First-principles data

[HSE06] InNbO4 in P2/c, interstitial Nb: trap level Et − Ev (5+/4+) = 2.67 eV, trap depth Ec − Et (5+/4+) = 2.21 eV, trap level Et − Ev (4+/3+) = 2.99 eV, trap depth Ec − Et (4+/3+) = 1.89 eV, trap level Et − Ev (3+/2+) = 2.99 eV, trap depth Ec − Et (3+/2+) = 1.89 eV
[r2SCAN] Mg2CrRh5B2 in P4/mbm, (001) surface, ending in 5 Rh over Mg2CrB2: WF = 4.16 eV
[r²SCAN with HSE06 band edges] WO3 in P21/c, Sn on W's site: trap level Et − Ev (2+/+) = 1.02 eV, trap depth Ec − Et (2+/+) = 2.06 eV, trap level Et − Ev (-/2-) = 1.15 eV, trap depth Ec − Et (-/2-) = 1.94 eV
[r2SCAN] SnV4S8 in F-43m, (210) face, S-terminated, with S (out of 3 S), V, 2 S (out of 3 S), V and Sn beneath: outward relaxation of surface S atoms relative to the slab center = 0.01 Å
[r2SCAN] SrAg2V4O12 in P4/nbm, neutral point defect Va_Sr, at the Sr-rich extreme: unrelaxed defect formation energy = 10.98 eV
[r2SCAN] Sc4S3 in Cmmm, (110) face, terminated by half a plane of S, with 2 Sc beneath: outward relaxation of surface S atoms relative to the slab center = 0.04 Å
[r²SCAN+rVV10] Sr3Se2S in P-3m1, (10-10) surface, ending in Sr (out of SrSe) over Se (out of SrSe) and SrS: onset of empty surface states below the bulk CB edge = 0.91 eV, average surface stress (fxx + fyy)/2 (positive in tension) = -0.5 N/m
[r²SCAN with HSE06 band edges] AgZn2GaO4 in I-42m, point defect N_O (remark: further charges may be stable): trap level Et − Ev (+/0) = 0.59 eV, trap depth Ec − Et (+/0) = 1.05 eV